Computed values

We ran r²SCAN+rVV10 on BiK₃Br₆ (P2₁/c) and found that its ⟨V_Bader⟩(K) is 22.1 Å3, its ⟨V_Bader⟩(Bi) is 21.7 Å3 and its ⟨V_Bader⟩(Br) is 43.8 Å3.
We ran DFT (r2SCAN) on GeF₃ (P4₂/mcm) and found that its ⟨V_Bader⟩(Ge) is 9.9 Å3 and its ⟨V_Bader⟩(F) is 12.7 Å3.
We ran DFT (r2SCAN) on AuPt₃CaB (P6/mmm) and found that its ⟨V_Bader⟩(Ca) is 13.4 Å3, its ⟨V_Bader⟩(Pt) is 19.8 Å3, its ⟨V_Bader⟩(Au) is 21.0 Å3 and its ⟨V_Bader⟩(B) is 6.0 Å3.
We ran r²SCAN+rVV10 on C₅H₅O₄Cl (P-1) and found that its ⟨V_Bader⟩(C) is 7.4 Å3, its ⟨V_Bader⟩(H) is 4.4 Å3, its ⟨V_Bader⟩(O) is 16.8 Å3 and its ⟨V_Bader⟩(Cl) is 29.2 Å3.
When IrScSr₂O₆ (C2/m) is calculated with DFT (r2SCAN), the ⟨V_Bader⟩(Sr) is 16.0 Å3, the ⟨V_Bader⟩(Sc) is 8.0 Å3, the ⟨V_Bader⟩(Ir) is 10.9 Å3 and the ⟨V_Bader⟩(O) is 12.7 Å3.
We ran r²SCAN+U on NiSeO2 (P1) and found that its ⟨V_Bader⟩(Ni) is 11.7 Å3, its ⟨V_Bader⟩(Se) is 19.5 Å3 and its ⟨V_Bader⟩(O) is 13.9 Å3.
When VAlY₃S₇ (P6₃) is calculated with DFT (r2SCAN), the ⟨V_Bader⟩(Y) is 14.6 Å3, the ⟨V_Bader⟩(Al) is 4.9 Å3, the ⟨V_Bader⟩(V) is 10.4 Å3 and the ⟨V_Bader⟩(S) is 26.9 Å3.
We ran DFT (r2SCAN) on Ca2YSnO (P4/mmm) and found that its ⟨V_Bader⟩(Ca) is 14.1 Å3, its ⟨V_Bader⟩(Y) is 18.4 Å3, its ⟨V_Bader⟩(Sn) is 48.0 Å3 and its ⟨V_Bader⟩(O) is 14.8 Å3.
When Eu2PdZn (Pmc21) is calculated with DFT (r2SCAN), the ⟨V_Bader⟩(Eu) is 23.9 Å3, the ⟨V_Bader⟩(Pd) is 31.2 Å3 and the ⟨V_Bader⟩(Zn) is 26.2 Å3.
When Au₃Y (Pm-3n) is calculated with DFT (r2SCAN), the ⟨V_Bader⟩(Y) is 13.8 Å3 and the ⟨V_Bader⟩(Au) is 22.1 Å3.
When Ga₈Cu₃Pd (Pm-3m) is calculated with DFT (r2SCAN), the ⟨V_Bader⟩(Pd) is 20.1 Å3, the ⟨V_Bader⟩(Cu) is 14.9 Å3 and the ⟨V_Bader⟩(Ga) is 16.2 Å3.
We ran DFT (r2SCAN) on Mn₂CaP₂ (P-3m1) and found that its ⟨V_Bader⟩(Ca) is 13.6 Å3, its ⟨V_Bader⟩(Mn) is 13.6 Å3 and its ⟨V_Bader⟩(P) is 28.2 Å3.
We ran r²SCAN+rVV10 on Cu(O2)F (C2221) and found that its ⟨V_Bader⟩(Cu) is 9.2 Å3, its ⟨V_Bader⟩(O) is 10.1 Å3 and its ⟨V_Bader⟩(F) is 11.5 Å3.
When PtBaGe₂ (Cmcm) is calculated with DFT (r2SCAN), the ⟨V_Bader⟩(Ba) is 25.4 Å3, the ⟨V_Bader⟩(Pt) is 24.8 Å3 and the ⟨V_Bader⟩(Ge) is 21.7 Å3.
We ran DFT (r2SCAN) on scandium(III) selenide (Sc₂Se₃) (C2/c) and found that its ⟨V_Bader⟩(Sc) is 10.7 Å3 and its ⟨V_Bader⟩(Se) is 33.2 Å3.
We ran r²SCAN+rVV10 on Pa₂Na₃KSe₆ (C2/m) and found that its ⟨V_Bader⟩(K) is 19.5 Å3, its ⟨V_Bader⟩(Na) is 10.1 Å3, its ⟨V_Bader⟩(Pa) is 21.8 Å3 and its ⟨V_Bader⟩(Se) is 39.4 Å3.